With r²SCAN+SOC, we obtain for Zr3Ti3SiAs2 (space group P-62m) a computed bandgap of 0.00 eV.
Calculations on a (110)-oriented surface of ZnAgAu₂ (space group P4/mmm) (slab thickness = 10.4 Å) with r2SCAN meta-GGA yield a computed bandgap of 0.00 eV.
With HSE06 hybrid DFT, we obtain for a (11-20) film of KZrTe2 (about 8 Å thick (on the ordered crystal's own axes)) a computed bandgap of 0.00 eV.
Calculations on the (100) surface of LaCo2Ga5 (space group Immm) (6.0 Å film) with DFT (PBEsol) yield a computed bandgap of 0.00 eV.
With HSE06 hybrid DFT, we obtain for Pd₆TiHf₂Mg₃ (space group Cmmm) a computed bandgap of 0.00 eV.
Experiment gives PtSc (Pm-3m) a band gap of 0 eV (CsCl type, a metal, no gap). Calculations on CsCl-type PtSc with HSE12 yield a computed bandgap of 0.00 eV.
With HSE06 hybrid DFT, we obtain for the (010) surface of Sr3Al2Sn4 (space group C2/m) (6.8 Å film) a computed bandgap of 0.00 eV.
Calculations on SnPb₅Se₆ (space group P2/m) with HSE06 hybrid DFT yield a computed bandgap of 0.43 eV.
Calculations on Pd₃Mo (space group I4/mmm) with HSE06 hybrid DFT yield a computed bandgap of 0.00 eV.
With DFT (PBEsol), we obtain for EuRbS₂ (space group R3̄m) a computed bandgap of 0.00 eV.
With r2SCAN meta-GGA, we obtain for a (101)-oriented surface of Bi₂Ti (space group I4/mcm) (slab thickness = 6.7 Å) a computed bandgap of 0.00 eV.
Calculations on a (100)-oriented surface of Al₂InP₂As (space group I4̄m2) (slab thickness = 6.0 Å) with HISS yield a computed bandgap of 1.31 eV.
With r²SCAN+D3(BJ), we obtain for the (010) surface of Rh2B (space group Pnma) (3.8 Å film) a computed bandgap of 0.00 eV.
With HSEsol, we obtain for the (10-10) surface of SrLa2Cu6 (space group P6/mmm) (6.4 Å film) a computed bandgap of 0.00 eV.
Calculations on a (101)-oriented surface of GaIn₅Mg₄ (space group P4/mmm) (slab thickness = 12.8 Å) with HSE06 hybrid DFT yield a computed bandgap of 0.00 eV.
When Ga0.5In0.5Sb (alloy, F-43m) is measured, the band gap is 0.34 eV. With HSEsol, we obtain for GaInSb₂ (space group Pmn2₁) a computed bandgap of 0.32 eV.